Computed values

At the transition-state theory on rev-vdW-DF2//r2SCAN+rVV10 level, the reaction Mo(CO)6 → Mo(CO)5* + CO on amino-functionalized HfO$_2$(001) (monoclinic phase, μ-NH$_2$ coverage 3.8/nm², μ-OH coverage 3.8/nm²) (1.06 nm² cell, gas at 10 Pa) (remark: this method missed its lab check on sticking probabilities; the slab has a lower form) shows an Arrhenius activation energy E$_a$ with the adsorbed state as initial state, T = 250 °C of 1.34 eV, a log10 of the forward rate constant from the adsorbed state (s⁻¹) at 250 °C of 0.1, a log10 k$_r$ (reverse reaction, k$_r$ in s⁻¹) at 250 °C of 8.5 and a decadic logarithm of the reaction probability per incident molecule at 250 °C of -13.8. According to transition-state theory on optB88-vdW//r2SCAN+rVV10, the reaction Ru(tmm)(CO)3 → Ru(tmm)(CO)2* + CO* (Ru(tmm)(CO)3 = tricarbonyl(trimethylenemethane)ruthenium) at a full inhibitor layer of diethyl sulfide (bound by Et2S → C2H5S* + C2H5*; 2.2 per nm²), less one molecule per cell, on bare TiN(100) (1.78 nm² cell, gas at 10 Pa) (remark: not checked against measurements; from a constrained structure, not a true saddle; with estimated vibrations) has an Arrhenius activation energy E$_a$ with the adsorbed state as initial state, T = 250 °C of 0.64 eV, a log10 of the forward rate constant from the adsorbed state (s⁻¹) at 250 °C of 6.9, a log10 k$_r$ (reverse reaction, k$_r$ in s⁻¹) at 250 °C of 7.6 and a log10 of the gross forward rate per site in s⁻¹ at 250 °C, not corrected for the reverse reaction of 3.0. According to transition-state theory on ωB97M-V//r2SCAN+rVV10, the reaction N-H* + Ru(EtCp)2 → N-Ru(EtCp)* + EtCpH (Ru(EtCp)2 = bis(ethylcyclopentadienyl)ruthenium) on amorphous Si$_3$N$_4$ surface with 4.3 F atoms and 4.3 NH groups per nm² (1.16 nm² cell, gas at 10 Pa) (remark: r2SCAN+rVV10 missed its lab check on sticking probabilities; crowded by its periodic images; its edge-sharing tetrahedra may be unusually reactive; one patch of a glass that a learned potential made; the slab has a lower form) has an Arrhenius activation energy E$_a$ with the adsorbed state as initial state, T = 250 °C of 2.77 eV, a log10 of the forward rate constant from the adsorbed state (s⁻¹) at 250 °C of -13.8 and a log10 of the gross forward rate per site in s⁻¹ at 250 °C, not corrected for the reverse reaction of -18.6. According to transition-state theory on HSE06-D3(BJ)//r2SCAN+rVV10, the reaction [C2H3O2]* + Mo(MeCp)(CO)2(NO) → [C2H3O2]Mo(MeCp)(CO)(NO)* + CO (Mo(MeCp)(CO)2(NO) = dicarbonyl(methylcyclopentadienyl)(nitrosyl)molybdenum) at a full inhibitor layer of acetic acid (bound by AcOH + OH* → C2H3O2* + H2O; 3.4 per nm²) on a-SiO$_2$ with a surface OH coverage of 4.1 per nm² (1.45 nm² cell, gas at 10 Pa) (remark: not checked against measurements; from a constrained structure, not a true saddle; one patch of a glass that a learned potential made; the slab has a lower form; with estimated vibrations) has an Arrhenius activation energy E$_a$ with the adsorbed state as initial state, T = 250 °C of 1.55 eV, a log10 of the forward rate constant from the adsorbed state (s⁻¹) at 250 °C of -2.1, a log10 k$_r$ (reverse reaction, k$_r$ in s⁻¹) at 250 °C of 11.2 and a decadic logarithm of the reaction probability per incident molecule at 250 °C of -13.8. At the transition-state theory on optB88-vdW//r2SCAN+rVV10 level, the reaction RuCp2 → Ru(C5H5)* + C5H5* (RuCp2 = bis(cyclopentadienyl)ruthenium) on model ruthenium native oxide, disordered RuO$_2$ on Ru(0001), OH density 3.8 per nm² (1.57 nm² cell, gas at 10 Pa) (remark: r2SCAN+rVV10 missed its lab check on sticking probabilities; a lower path may exist; a structure isn't fully relaxed; its electronic state is in doubt; one patch of a glass that a learned potential made; the saddle may be that of another motion) shows an Arrhenius activation energy E$_a$ with the adsorbed state as initial state, T = 250 °C of 1.41 eV, a log10 of the forward rate constant from the adsorbed state (s⁻¹) at 250 °C of 0.1, a log10 k$_r$ (reverse reaction, k$_r$ in s⁻¹) at 250 °C of 5.4 and a log10 of the gross forward rate per site in s⁻¹ at 250 °C, not corrected for the reverse reaction of -2.7. According to transition-state theory on r2SCAN+rVV10, the reaction W-[C4H11Si]* + MoCl5 → W-MoCl4* + [C4H11Si]Cl at a full inhibitor layer of butylsilane (bound by SiH3(nBu) → SiC4H11* + ½ H2; 4.7 per nm²) on W (110), bare (1.48 nm² cell, gas at 10 Pa) (remark: not checked against measurements; from a constrained structure, not a true saddle; the adsorbed precursor is ionized, so this holds only at about one per cell; the top is only an upper limit; the top may be a constrained point on the way into the layer; with estimated vibrations) has an Arrhenius activation energy E$_a$ with the adsorbed state as initial state, T = 400 °C of 0.61 eV, a log10 of the prefactor of the reaction from the adsorbed state in s⁻¹ at 400 °C of 11.8 and a log10 of the forward rate constant from the adsorbed state (s⁻¹) at 400 °C of 7.2. According to transition-state theory on r2SCAN+rVV10, the reaction HfCl4 → HfCl3* + Cl* at a full inhibitor layer of ethanol (bound by EtOH → C2H5O* + ½ H2; 7.8 per nm²) on pristine cubic TaN(100), distorted (1.54 nm² cell, gas at 10 Pa) (remark: not checked against measurements; from a constrained structure, not a true saddle; its electronic state is in doubt; the ideal slab's distortion is peculiar to this cell; with estimated vibrations) has an Arrhenius activation energy E$_a$ with the adsorbed state as initial state, T = 250 °C of 3.57 eV, a log10 of the prefactor of the reaction from the adsorbed state in s⁻¹ at 250 °C of 11.6, a log10 of the forward rate constant from the adsorbed state (s⁻¹) at 250 °C of -22.8 and a decadic logarithm of the reaction probability per incident molecule at 250 °C of -36.8. At the transition-state theory on r2SCAN+rVV10 level, the reaction Hf(MeCp)2Me2 → Hf(MeCp)2Me* + Me* (Hf(MeCp)2Me2 = dimethylbis(methylcyclopentadienyl)hafnium) on clean TiSi$_2$(001) with the C54 structure (1.57 nm² cell, gas at 10 Pa) (remark: this method missed its lab check on sticking probabilities; includes a rearrangement of the surface; the saddle may be that of another motion; the slab has a lower form) shows an Arrhenius activation energy E$_a$ with the adsorbed state as initial state, T = 250 °C of 0.54 eV, a log10 of the prefactor of the reaction from the adsorbed state in s⁻¹ at 250 °C of 11.1, a log10 of the forward rate constant from the adsorbed state (s⁻¹) at 250 °C of 5.9 and a log10 of the gross forward rate per site in s⁻¹ at 250 °C, not corrected for the reverse reaction of 4.1.